Computed values

Crystal & Symmetry & System & Functional & Remark & Result \\
\hline
monoclinic YFe$_{2}$O$_{4}$ & C2/m & neutral vacant O site (next to 1 Fe), supercell of 28 atoms & DFT (r2SCAN) & doubtful: a label or description may not fit the structure that was computed & net spin moment of the cell 0.069 μB; largest spin moment on one atom 3.718 μB \\
hexagonal NaIBr$_{2}$(11-20) surface & P6$_{3}$/mmc & 11.5-Å-thick slab & SCAN+rVV10 & doubtful: it includes the strain energy of another functional's geometry & surface energy 0.16 J/m² \\